DFT results

With LAK on r²SCAN geometries, we obtain for an In atom (neighbours O at 2.08, 2.09, 2.11, 2.17 and 2.28 Å; H at 2.02 Å; nearest metal Ga at 2.99 Å; 2.02 Å from the defect) at an O vacancy holding two H (charge +1; as two H on metals; the missing O was bonded to 3 In and 1 Zn; nearest metals Zn at 1.7 Å, In at 2.3 Å, In at 2.3 Å, In at 2.5 Å and Zn at 3.0 Å) in InGaZnO4 in the amorphous phase (remark: a learned potential made the glass; the structure isn't a minimum in HSE06; this form is never the stable one in HSE06) a local s spin magnetization inside the PAW sphere of -0.004 electrons, a p component of the local spin magnetization in the PAW sphere of 0.003 electrons and an atomic d spin population ρ_d within the PAW radius of 0.010 electrons.